formula & space group & theory & result \\
\hline
AcCr(PO$_4$)$_2$ & #147 & r2SCAN+U shifted to the HSE06 gap & n(E ⊥ c) at 589 nm 1.78; refractive index n in the crystallographic c direction at λ = 589 nm 1.80 \\
C$_{12}$H$_{11}$Cl$_2$HgNO$_3$ & #2 & r2SCAN+rVV10 shifted to the HSE06 gap & refractive index at 589 nm for light polarized at 26° to a 1.70; refractive index for 589 nm light polarised at an angle of 40° to the b-axis 1.93; n (λ = 589 nm, E at 53° to c) 2.05 \\
C$_8$H$_{16}$N$_2$O$_4$ & #14 & r2SCAN+rVV10 shifted to the HSE06 gap & a-axis refractive index at 589 nm 1.55; n(589 nm, E ⊥ ab) 1.63; real part of the refractive index for E ∥ b at 589 nm 1.68 \\
Cr$_2$SiO$_4$ & #70 & r2SCAN+U shifted to the HSE06 gap & a-axis refractive index at 589 nm 1.90; real part of the refractive index for E ∥ b at 589 nm 2.01; refractive index n in the crystallographic c direction at λ = 589 nm 1.92 \\
Fr$_3$Na$_2$F$_5$ & #139 & r2SCAN shifted to the HSE06 gap+SOC & n(E ⊥ c) at 589 nm 1.55; refractive index n in the crystallographic c direction at λ = 589 nm 1.56 \\
AgHgBrF$_2$ & #11 & r2SCAN+rVV10 shifted to the HSE06 gap & real part of the refractive index for E ∥ b at 589 nm 2.02; refractive index at 589 nm for light polarized at 43° to a 2.14; n (λ = 589 nm, E at 28° to c) 2.38 \\
AgMgGe$_2$O$_6$ & #15 & r2SCAN shifted to the HSE06 gap & refractive index at 589 nm for light polarized at 27° to a 1.84; real part of the refractive index for E ∥ b at 589 nm 2.22; n (λ = 589 nm, E at 38° to c) 2.49 \\
CeZr7O16 & P1 & r2SCAN shifted to the HSE06 gap & refractive index at 589 nm for light polarized at 59° to a 2.11; refractive index for 589 nm light polarised at an angle of 34° to the b-axis 2.17; refractive index at 589 nm for light polarized at 33° to a 2.19 \\